Si-site Rh in NiSi (Pnma, #62) (rich limits set by the pure elements or spontaneous vacancies, ignoring other compounds) was studied in PBEsol on r2SCAN geometries (remark: not checked against measurements; may not be converged with the cell's size), where its dissolution energy of Rh from bulk Rh (Ni-rich) equals 0.69 eV and its dissolution energy of Rh from bulk Rh (Si-rich) equals 1.87 eV.

Within r2SCAN+rVV10, a top Al atom (originally bonded to 3 F and 3 O) carrying 3 C2H5 (the surface has 3 F fewer) on fluorinated alpha-Al₂O₃(0001), 10.2 F/nm² (in a rebuilt form of the surface, 1.37 nm² cell) (remark: a state may be metastable; the surface has many rebuilt forms, and lower ones may exist) is found to have a displacement of the Al atom away from the surface of 0.70 Å.

An O atom (bonded to 4 In; 3.27 Å from the defect) at interstitial H (charge +1; as a hydroxyl; nearest metals Ga at 2.4 Å, In at 2.5 Å, In at 2.8 Å, In at 2.9 Å and In at 3.0 Å) in amorphous oxide with a metal composition of In:Ga:Zn = 3:2:1 was studied in HSE06 on r2SCAN geometries (remark: such values missed their lab check; a learned potential made the glass), where its ¹⁷O quadrupolar coupling constant C_Q equals 3.09 MHz.

Interstitial C in c-BN (charge +1, 1 unpaired electron) was studied in PBEsol (partly with r2SCAN force constants) + T-matrix (remark: not checked against measurements; the defect's scattering is probably a little low; a charged defect's resonance can depend on the cell's size; leaves out scattering by the defect's spin or reorientation; from a small supercell, whose images affect the defect strongly), where its lowest resonant phonon-scattering frequency, sharp or broad, from the scattering phase shifts equals 10 THz.

Within HSE06, Al-site Cu in rhombohedral AlLaO₃ (R-3c, #167) (net spin 0 μB at charge +2 and 1 μB at charge +1) (remark: the spin is unsure; a lower electronic state was found; such energies were too low in their lab check) is found to have a classical (Franck-Condon) emission energy for radiative electron capture at charge +2 of 4.47 eV and a vertical optical ionization energy, hole to the valence band, initial charge state +2 of 1.00 eV.

Within HSE06, a Zn substitutional next to interstitial Cr in Si-I (net spin 3 μB at charge +1 and 4 μB at charge 0) (remark: such energies were too low in their lab check) is found to have a classical (Franck-Condon) emission energy for radiative electron capture at charge +1 of 0.64 eV, a vertical absorption energy for exciting an electron from the defect at charge 0 to the conduction band of 0.83 eV, a vertical photoluminescence energy for hole capture at charge 0 of 0.31 eV and a vertical optical ionization energy, hole to the valence band, initial charge state +1 of 0.50 eV.

Within B3LYP-D4/C-PCM, the second intermediate in the aqueous cleavage of the In-O bond of In(OH)2(H2O)-OSi(OH)3 (a cluster model of a silicate of In) by H2O2 (keeping its O-O bond) (3 further explicit waters, etchant at 1 mol/L, a path on which the metal first binds the new group; at this point: with the bond whole and a new group other than water on the metal) is found to have a d(In–O) for the bond to the leaving group of 2.152 Å.

the reaction Mo(CH2CHCH2)Cp(CO)2* → MoCp(CO)2* + CH2CHCH2* on Mo(110) precovered with 9.1 NH per nm² (1.75 nm² cell) was studied in RPBE//rev-vdW-DF2 (remark: the layer has a lower arrangement that the search missed; the layer rearranges into a higher form than its reference, and a lower one may exist; the barrier may be far too high, as the top wasn't joined to the reactant; no saddle, as the path falls straight to the products), where its maximum energy along the proposed reaction path, relative to the gas-phase reactant equals 0.96 eV.

Within r2SCAN on r2SCAN+rVV10 geometries, a surface O atom (bonded to 2 Hf, and to Ta of the adsorbate; 0.3 Å below the adsorbate-free surface's top heavy atom) beside intact adsorbed TaCl5 on pristine monoclinic HfO₂(001) (coverage 0.95 per nm²) (remark: the surface is metastable, as it has a lower form; at best metastable, as a reacted form is lower) is found to have a ground-state q_Bader(O) of -1.21 e and a final-state Bader charge of O, including the core-hole charge of -0.77 e.

Within r2SCAN+rVV10, the reaction O-SnMe(NMe2)2* + O3 → O-Sn(NMe2)2(OOOMe)* (oxidant's insertion; following O-H* + SnMe(NMe2)3 → O-SnMe(NMe2)2* + HNMe2; the grafted Sn is bonded to one O of the surface) on hydroxylated α-cristobalite SiO₂(101) with 4.9 single silanols per nm² (1.63 nm² cell) is found to have a Sn–O distance for the bond formed in the reaction, in the product of 2.03 Å and a C–O distance for the bond formed in the reaction, in the product of 1.43 Å.

Li on Zn's site next to a vacancy of Zn in wurtzite ZnO (P63mc) (charge -1, spin 1, about C1 symmetry, nucleus: Li with 4 O at 1.92 to 1.99 Å, part of the defect, 1.99 Å from the atom with the most spin) was studied in PBEsol on HSE06 geometries, where its isotropic hyperfine constant a(⁷Li) equals -1.36 MHz, its lithium-7 axial hyperfine parameter (A∥ − a_iso)/2 equals 0.92 MHz, its quadrupole coupling constant χ(⁷Li) equals -0.08 MHz and its integrated spin magnetization in the atom's Voronoi volume equals -0.002 electrons.

La on Mo's site in free-standing monolayer 2H-MoTe2 was studied in HSE06 (remark: not checked against measurements), where its formation energy when neutral (from double-hcp La and bcc Mo) equals 0.02 eV.